Calculated properties

HfO2 [Pca21], Al on Hf's site next to Ta on Hf's site, charge +1, spin 1/2, about C1 symmetry
functional: PBEsol on HSE06 geometries
remark: the electron may be partly the host's own
net spin on all the Al atoms: -0.01 electrons
net spin on all the Hf atoms: -0.01 electrons
net spin on all the O atoms: 1.02 electrons
net spin on all the Ta atoms: 0.00 electrons

the aqueous cleavage of the Ga-N bond of Ga(OH)F(H2O)-NHGa(OH)2(H2O) (a cluster model of GaN) by HF2⁻, 3 further explicit waters, etchant at 1 mol/L, an alternative to the lowest path found, a path on which the metal first binds the new group
functional: ωB97M-V/C-PCM//B3LYP-D4
remark: this method missed its lab check; the metal has fewer neighbors than in many solids, so may react far more easily than its film; the metal may hold too few waters; ωB97M-V's barriers on metals are below measured ones; forms with a further bridge, which can be much lower, were left out
Gibbs energy barrier at 25 °C (largest rise from the reactants or any minimum reached first): 69.6 kJ/mol

amorphous phase of In-Ga-Zn-O with 1:4:1 cation stoichiometry, O atom (bonded to 1 In and 2 Ga; 3.99 Å from the defect) at an O vacancy holding two H (charge +2; as one H on metal and a hydroxyl; the missing O was bonded to 3 Ga; nearest metals Ga at 1.5 Å, Zn at 2.9 Å, Ga at 3.0 Å, Ga at 3.0 Å and Ga at 3.0 Å)
functional: HSE06 on r2SCAN geometries
remark: such values missed their lab check; a learned potential made the glass; includes a lasting rearrangement of the glass; the sign means little, as η is near 1
quadrupole coupling C_Q of ¹⁷O: 5.60 MHz

Si(100)(2×1) with 0.5 ML OH and 0.5 ML H paired on each dimer, with OH confined to one side of the row, C atom (in CH2O; bonded to 2 H and O, and to Si of the surface) of reacted HCHO (inserted into a surface Si-Si bond), at a coverage of 0.85/nm²
functional: HSE06 ΔSCF on r2SCAN+rVV10 geometries
remark: the surface is metastable, as it has a lower form; other products may be lower
core-level C 1s binding energy (from the vacuum level of the adsorbate-free surface, calibrated to one measured line): 290.23 eV

quartz (SiO2) [P3_221], S_O-Sn_Si pair, charge +1, spin 1/2, about C1 symmetry, nucleus: O with 2 Si at 1.58 to 1.63 Å, 3.01 Å from the atom with the most spin
functional: PBEsol on HSE06 geometries
isotropic ¹⁷O hyperfine coupling a: -0.92 MHz
axial ¹⁷O hyperfine coupling b (A∥ = a + 2b): -6.82 MHz
quadrupole coupling eQVzz/h of ¹⁷O: -4.97 MHz
net spin on the atom (in its Voronoi cell): 0.041 electrons

amorphous gallium zinc oxide with an atomic Ga:Zn ratio of 1:2, O atom (bonded to 2 Ga and 1 Zn; 3.89 Å from the defect) at interstitial H (charge -1; as a hydroxyl; nearest metals Zn at 2.4 Å, Ga at 2.6 Å, Zn at 2.6 Å, Ga at 2.6 Å and Zn at 3.0 Å)
functional: HSE06 on r2SCAN geometries
remark: such values missed their lab check; a learned potential made the glass; metals trap two of the electrons, and in HSE06 such forms are almost never as stable as charge +1
quadrupole coupling C_Q of ¹⁷O: 5.09 MHz

anatase TiO2, Co_Ti defect, q = -2, S = 3/2, approximately C2 symmetry
functional: r2SCAN on HSE06 geometries
net spin on all the Co atoms: 2.67 electrons
net spin on all the O atoms: 0.27 electrons
net spin on all the Ti atoms: 0.06 electrons

amorphous phase of In-Ga-Zn-O with 1:3:6 cation stoichiometry, O atom (bonded to 2 Ga and 1 Zn; to 2 Ga and 2 Zn without the defect; 3.15 Å from the defect) at an O vacancy (charge +2; the missing O was bonded to 1 Ga and 3 Zn; nearest metals Zn at 2.0 Å, Zn at 2.0 Å, Ga at 2.2 Å, Zn at 2.8 Å and Ga at 3.0 Å)
functional: DFT (r2SCAN)
remark: such values missed their lab check; a learned potential made the glass; includes a lasting rearrangement of the glass
quadrupole coupling C_Q of ¹⁷O: 4.37 MHz
field-gradient asymmetry η: 0.41

amorphous Ga2O3, O atom (bonded to 3 Ga at 1.87 to 1.93 Å) (the highest in coupling of 3 such), defect-free, quenched sample 8
functional: r2SCAN with semicore states
remark: such values missed their lab check; a learned potential made the glass
quadrupole coupling C_Q of ¹⁷O: 5.88 MHz

vitreous ZnSnO3, reaction Zn-O + NH3 → Zn-NH2 + H-O of one molecule with one Zn-O bond, at one 1.96 Å bond picked for a low product, with the attacked Zn bonded to 4 O, and the leaving O to 3 Zn and 1 Sn at angles of 98°, 109° and 148° to the bond
functional: r2SCAN+rVV10
remark: a learned potential made the glass; other bonds change too; the attacked bond doesn't fully break; includes a lasting rearrangement of the glass
zero-point correction to the transition-state energy (relative to the free gas and the empty glass): 0.04 eV
zero-point correction to the reaction energy (from the free gas and the empty glass): 0.14 eV

amorphous phase of In-Ga-Zn-O with 2:3:1 cation stoichiometry, In atom (with a share of the trapped electrons; neighbours O at 2.17, 2.17, 2.18 and 2.34 Å; nearest metal In at 2.80 Å; 4.26 Å from the defect) at an O vacancy holding one H (charge -1; as H on metal; the missing O was bonded to 3 In and 1 Ga; nearest metals Ga at 2.0 Å, In at 2.3 Å, In at 2.3 Å, In at 2.4 Å and Ga at 2.8 Å)
functional: HSE06 ΔSCF on r2SCAN geometries
remark: not checked against measurements; a learned potential made the glass; it may ionize in a larger cell; metals trap two of the electrons, and in HSE06 such forms are almost never as stable as charge +1; includes a lasting rearrangement of the glass; without the cell's charged background, about 0.2 eV higher per unit of positive charge
core-level In 3d binding-energy shift (relative to its element's mean in the defect-free film): -0.69 eV

amorphous indium gallium oxide with an atomic In:Ga ratio of 1:5, In atom (with a share of the trapped electrons; neighbours O at 2.14, 2.16, 2.29 and 2.41 Å; nearest metal Ga at 2.66 Å; 1.81 Å from the defect) at an O vacancy (charge 0; the missing O was bonded to 1 In and 2 Ga; nearest metals In at 1.8 Å, Ga at 1.8 Å, Ga at 3.0 Å, Ga at 3.1 Å and Ga at 3.5 Å)
functional: LAK ΔSCF on r2SCAN geometries
remark: not checked against measurements; a learned potential made the glass
core-level In 3d binding-energy shift (relative to its element's mean in the defect-free film): -0.16 eV

FeAl(211) surface [Pm-3m], 16.2 Å slab, relaxed in the 1×1 cell, a cut that shares one atomic plane's atoms between the two sides, with Al outermost on one side and Fe on the other, on the side cut with Al outermost, for the outermost Al atom
functional: DFT (r2SCAN)
remark: a lower, probably false magnetic state was set aside
outward displacement from the bulk site: -0.05 Å
lateral displacement from the bulk site: 0.54 Å
Bader charge: 1.17 e
shortest Al-Fe distance: 2.32 Å

ScAl [Pm-3m], free-standing 1.85 nm thick (111) film, 19 atomic layers, both faces Al-terminated, 300 K, current along [10-1]
functional: DFT (r2SCAN)
remark: not checked against measurements
ballistic conductance per width (Fermi level shifted by -0.2 eV): 6.49 G₀/nm
ballistic conductance per width (Fermi level shifted by -0.1 eV): 6.26 G₀/nm
ballistic conductance per width (Fermi level shifted by +0.1 eV): 4.52 G₀/nm
ballistic conductance per width (Fermi level shifted by +0.2 eV): 5.52 G₀/nm

Ga on Hf's site near the interface of amorphous HfO2 on amorphous InGa3Zn2O8, 5.8 Å into the amorphous HfO2 from interface 2, at a site bonded to 7 O
functional: hybrid DFT (HSE06)
remark: one site in one model; a metastable level; involves a charge at which the stack's own anions bond to each other; this method missed its lab check
transition level above valence band of amorphous InGa3Zn2O8 (+1/0): 1.88 eV
transition level below conduction band of amorphous InGa3Zn2O8 (+1/0): 0.98 eV
transition level above valence band of amorphous HfO2 (+1/0): 1.77 eV
transition level below conduction band of amorphous HfO2 (+1/0): 3.78 eV

wurtzite GaN, Mn_Ga-V_Ga pair, charge +1, spin 2, about C1 symmetry, nucleus: Ga with 4 N at 1.93 to 1.96 Å, 6.11 Å from the atom with the most spin
functional: hybrid DFT (HSE06)
remark: a state with opposed spins is lower; the ground state is unsure
quadrupole coupling eQVzz/h of ⁶⁹Ga: 10.8 MHz
field-gradient asymmetry η: 0.12
net spin on the atom (in its Voronoi cell): -0.004 electrons
net s spin on the atom (in its PAW sphere): -0.006 electrons
net p spin on the atom (in its PAW sphere): -0.010 electrons
net d spin on the atom (in its PAW sphere): 0.009 electrons

gaseous IrF2, name: iridium difluoride
functional: binary-encounter-Bethe (BEB) theory on G0W0 levels//ωB97X-D3(BJ)
remark: not checked against measurements
peak total electron-impact ionization cross section: 8.43 Å²
electron energy at the peak of the ionization cross section: 92 eV

MgO [Fm-3m], Cu on Mg's site, net spin 1 μB at charge 0 and 0 μB at charge -1
functional: DD-r2SCAN
remark: such barriers missed their lab check, and real ones can be far lower
classical capture barrier from the configuration-coordinate curves (electron capture at charge 0): 0.62 eV
Marcus capture barrier (electron capture at charge 0): 0.60 eV
Marcus capture barrier (hole capture at charge -1): 2.34 eV

clean Ta(110) surface, C atom (in C2H5Ga; bonded to 3 H and C) of reacted GaEt3 (split into C2H5Ga (on Ta), C2H5 (on Ta), C2H4 (on Ta) and H (on Ta)), at a coverage of 0.81/nm²
functional: r2SCAN ΔSCF on r2SCAN+rVV10 geometries
remark: not checked against measurements; other products may be lower
initial-state part of the C 1s shift (relative to C bonded to 3 H and C in gaseous GaEt3, after adding the adsorbate-free surface's work function): 1.13 eV

Si diffusion along the Σ5 (310)[001] symmetric tilt grain boundary in fcc Ir
functional: DFT (PBEsol)
remark: the same calculation in r2SCAN missed its lab check
activation energy including any defect formation (along [001]): 1.99 eV
activation energy including any defect formation (along [1-30]): 2.29 eV
activation energy in the easiest direction minus the bulk's: -1.62 eV
activation energy in the easiest direction minus the bulk's, plus the segregation energy: -2.51 eV

polar orthorhombic Hf0.25Zr0.75O2 (space group 29) with a cation-site Ti fraction of 3.12%, zero pressure, one Zr24Hf7TiO64 SQS
functional: hybrid DFT (HSE06)
remark: not checked against measurements
mean optical permittivity: 4.66

substitutional silicon defect (Si_C) near the SiO2-on-SiC interface (4H polytype, (1-100) plane), 4H-SiC side of interface 1, depth 0.7 Å, site with 4 Si neighbors
functional: DFT (r2SCAN)
remark: one site in one model; shallow levels aren't counted; includes a wider rearrangement of the stack; a charge may be bound only by the small cell
stable charge with the Fermi level at the VBM of 4H-SiC: 2 e
stable charge with the Fermi level at the CBM of 4H-SiC: 0.00 e

ordered Ga0.25Al0.75P [P-43m], B_i defect, ordered phase of the alloy
functional: DD-RSH-CAM
distance from the B atom to its nearest neighbour, P (charge +3): 1.97 Å
distance from the B atom to its nearest neighbour, P (charge +1): 1.89 Å
distance from the B atom to its nearest neighbour, P (charge 0): 1.90 Å
distance from the B atom to its nearest neighbour, P (charge -1): 1.84 Å

amorphous SnO2 containing an H_i defect, mean value over the sites
functional: hybrid DFT (HSE06)
remark: a learned potential made the glass; not checked against measurements; the RPA puts such levels lower in energy
transition level below conduction band (+1/-1, counting only the hydride at -1): -1.54 eV